| Compound | System | Method | Remark | Intrinsic Ec from the steepest slope of the path (forward) [MV/cm] | Intrinsic switching field from the maximum slope of the energy path, backward [MV/cm] |
|---|---|---|---|---|---|
| polar orthorhombic (Pca21) HfO2 with Lu on 6.25% of the cation sites and compensating vacancies on 1.56% of the O sites | (111) film at 0% biaxial strain, one quasi-random Hf30Lu2O63 cell, uniform polarization reversal with oxygen crossing the cation planes, through Pbcm | PBEsol | the same calculation in r2SCAN+rVV10 missed its lab check; real films switch at far lower fields | 19.6 | 18.9 |
| polar Pca2₁ phase of HfO2 with 6.25 cat.% Gd and compensating vacancies on 1.56% of O sites | (111) film at +2% biaxial strain, one quasi-random Hf30Gd2O63 cell, uniform polarization reversal with the polar and spacer layers swapping roles | PBEsol | the same calculation in r2SCAN+rVV10 missed its lab check; another path to the same state is lower; real films switch at far lower fields | 14.5 | 12.7 |
| wurtzite AlN with Ga on 12.5% of the cation sites and Y on 12.5% of the cation sites | stress-free, one quasi-random Al36Ga6Y6N48 cell, uniform polarization reversal through the layered hexagonal structure | r2SCAN+rVV10 | this method missed its lab check; real films switch at far lower fields | 29.1 | 29.5 |
| Pca2₁ ZrO2 with an uncompensated oxygen-vacancy concentration of 3.12% of the O sublattice | (111) film at 0% biaxial strain, Zr32O62 cell, uniform polarization reversal with oxygen crossing the cation planes, through Pbcm | PBEsol | the same calculation in r2SCAN+rVV10 missed its lab check; real films switch at far lower fields | 13.7 | 13.5 |